Simulation summary

hexagonal Nb$_{3}$CrS$_{6}$ (P6$_{3}$22, no. 182), under biaxial strain of +1.5% in the (10$\bar{1}$0) plane
functional: r2SCAN meta-GGA
density of states within about 0.4 eV of the Fermi level: 0.166 states/eV per atom
spin polarisation near the Fermi level: 76.00 %
largest spin moment on one atom: 2.740 μB

orthorhombic IrRu$_{2}$HfO$_{8}$ (Pmmm, no. 47)
functional: DFT-LDA
density of states within about 0.4 eV of the Fermi level: 0.562 states/eV per atom

cubic GeCo (Pm$\bar{3}$m, no. 221), opposite spins on successive (001) layers
functional: DFT-LDA
density of states within about 0.4 eV of the Fermi level: 0.848 states/eV per atom
largest spin moment on one atom: 0.573 μB

monoclinic SnSi$_{7}$ (P2$_{1}$/m, no. 11)
functional: GFN1-xTB (tight binding)
density of states within about 0.4 eV of the Fermi level: 0.128 states/eV per atom

trigonal CuAuCo (P3m1, no. 156)
functional: GGA-PBEsol
density of states within about 0.4 eV of the Fermi level: 0.920 states/eV per atom
largest spin moment on one atom: 1.672 μB

monoclinic Ni$_{3}$CoTa$_{4}$Si$_{4}$ (Pm, no. 6)
functional: WC
remark: doubtful: the average over energy may be far from the value at the Fermi level itself, and can even change the other way
density of states within about 0.4 eV of the Fermi level: 0.587 states/eV per atom

trigonal MoReS$_{4}$ (P$\bar{3}$m1, no. 164), lattice parameters set to TaMoS$_{4}$ values
functional: PBE+D3(BJ)
density of states within about 0.4 eV of the Fermi level: 0.496 states/eV per atom

tetragonal Ag$_{2}$RbCsF$_{6}$ (P4/mmm, no. 123), ordered P4/mmm structure with 33% unlike-atom pairs
functional: revTPSS
remark: doubtful: the cells may differ in a second way, such as a distortion that only some of them made, so their differences needn't come from the stated change
density of states within about 0.4 eV of the Fermi level: 0.278 states/eV per atom

tetragonal PtZrPb$_{3}$S$_{7}$ (I4mm, no. 107)
functional: GGA-PBEsol
density of states within about 0.4 eV of the Fermi level: 0.273 states/eV per atom

Li3Cu4NbO8 (C2/m), -1.2% uniaxial strain along [001]
functional: GGA-PBEsol
density of states within about 0.4 eV of the Fermi level: 0.248 states/eV per atom
spin polarisation near the Fermi level: -0.15 %
largest spin moment on one atom: 0.532 μB
energy relative to the unstrained cell: 0.736 meV/atom
uniaxial stress, positive in tension: -1.927 GPa

orthorhombic Cu$_{3}$Ba$_{2}$YO$_{7}$ (Pmmm, no. 47), under biaxial strain of -1.5% in the (010) plane
functional: r2SCAN+rVV10
density of states within about 0.4 eV of the Fermi level: 0.256 states/eV per atom

trigonal NbWSe$_{2}$Te$_{2}$ (P3m1, no. 156)
functional: rev-vdW-DF2
remark: doubtful
density of states within about 0.4 eV of the Fermi level: 0.491 states/eV per atom